## Ta2Mn2FeAl (space group Cmcm)
HISS results
density of states within about 0.4 eV of the Fermi energy: 0.443 states/eV per atom
spin polarization ratio near the Fermi energy: 15.64 %
largest local magnetic moment (spin contribution): 3.345 Bohr magnetons

## Nb<sub>2</sub>HfO<sub>6</sub> (space group C2/c, No. 15)
PBEsol+DMFT results
largest lasting magnetic moment of any d shell in the paramagnetic regime: 0.090 Bohr magnetons
largest instantaneous d-shell magnetic moment: 1.419 Bohr magnetons

## BaCuSeO<sub>6</sub> (space group P312, No. 149)
r2SCAN results
volume: 13.7 Å³/atom

## BiSbTe<sub>3</sub> (space group C2/m, No. 12)
SG4 results
formation enthalpy: -0.01 eV/atom